With RPBE//rev-vdW-DF2, we obtain for Al(C2H5)Cp adsorbed on Al-terminated γ-TiAl(110) (remark: the same calculation in rev-vdW-DF2 missed its lab check; some starts fell apart, so it may be short-lived) an energy of formation from Al(s), CH4(g) and H2(g) of 7.87 eV.
Calculations on self-trapped holes (a peroxide at charge +2) in amorphous In2O3 (on atoms within a few Å of an O site at the top of the valence band, originally bonded to In at 2.14 Å, In at 2.21 Å, In at 2.31 Å, In at 2.31 Å, Fermi level at the conduction band minimum, against the perfect film) with HISS (remark: a learned potential made the glass; not checked against measurements, and a related check on crystals missed; a single hole may be bound too weakly; one site in one model) yield a defect formation energy, q = +1 of 1.68 eV.
Calculations on CH2C(CH2)C(CH2)CH2 adsorbed at the Ru/Si-terminated (110) face of CsCl-type RuSi with rev-vdW-DF2 (remark: this method missed its lab check) yield a formation energy relative to CH4(g) and H2(g) of 5.80 eV.
With HISS, we obtain for O_i in amorphous InGaZnO4 (at a site where it rests at charge 0 as a peroxide ion, with O bonded to Ga at 1.98 Å, Zn at 2.23 Å, In at 2.25 Å, and O bonded to Ga at 1.97 Å, Zn at 2.43 Å, Fermi level at the conduction band minimum, against ½O2) (remark: a learned potential made the glass; not checked against measurements, and a related check on crystals missed; a single hole may be bound too weakly; one site in one model) a defect formation energy, q = -1 of -0.51 eV.
With HISS, we obtain for near-interface V_O in a HfO2/SiO2/Si(001) heterostructure (2.2 Å into the amorphous SiO2 from interface 4, the lower (001) face of Si against SiO2, at a site bonded to 2 Si, Fermi level at the VBM of Si, against O2 molecules) (remark: one site in one model; not checked against measurements) a formation energy (q = +1) of 5.68 eV and a formation energy (q = 0) of 5.52 eV.
Calculations on SiClI2/NiSi(111) with mixed Ni/Si termination with r2SCAN+rVV10//rev-vdW-DF2 (remark: the same calculation in rev-vdW-DF2 missed its lab check) yield a formation energy relative to HCl(g), SiH4(g), HI(g) and H2(g) of -3.85 eV.
With r2SCAN+rVV10//rev-vdW-DF2, we obtain for NH2NH on MeCp-covered Ir(111) (MeCp coverage 1.2 nm⁻²) (simulation cell of 1.61 nm² in the surface plane) (remark: the same calculation in rev-vdW-DF2 missed its lab check on clean surfaces) a formation energy relative to NH3(g) and H2(g) of 0.62 eV.
Calculations on CHC adsorbed on Rh(111) precovered with 3.0 I per nm² (1.01 nm² cell) with RPBE//rev-vdW-DF2 (remark: the same calculation in rev-vdW-DF2 missed its lab check on clean surfaces) yield a formation energy relative to CH4(g) and H2(g) of 3.37 eV and a weakening of adsorption relative to the clean surface (positive if weaker) of 0.16 eV.
Calculations on interstitial O in amorphous Ga-Zn oxide (Ga:Zn = 2:1) (at a site where it rests at charge 0 as a peroxide ion, with O bonded to Ga at 1.86 Å, Ga at 1.92 Å, and O bonded to Ga at 2.04 Å, Zn at 2.11 Å, Fermi level at the conduction band minimum, against ½O2) with r²SCAN (remark: a learned potential made the glass; not checked against measurements, and a related check on crystals missed; a single hole may be bound too weakly; one site in one model; a lower form of another sort isn't counted; the holes would rather be in the valence band) yield a defect formation energy, q = -1 of -0.49 eV.
Calculations on Al(CH2CHCH2)(N(CH3)2) adsorbed on Al/Co-terminated CoAl(110) with r2SCAN+rVV10//rev-vdW-DF2 (remark: the same calculation in rev-vdW-DF2 missed its lab check; the slab's lower magnetic state isn't used) yield a formation energy (reference phases: Al(s), CH4(g), NH3(g), H2(g)) of 2.58 eV.
Calculations on SiH3SiH/C54-TiSi2(111) (Si-terminated) with r2SCAN+rVV10//rev-vdW-DF2 (remark: the same calculation in rev-vdW-DF2 missed its lab check) yield a formation energy relative to SiH4(g) and H2(g) of -0.45 eV.
With r2SCAN+rVV10//rev-vdW-DF2, we obtain for SiC/IrAl(110) with mixed Al/Ir termination (remark: the same calculation in rev-vdW-DF2 missed its lab check) a formation energy E_f with respect to gaseous CH4, SiH4 and H2 of 2.01 eV.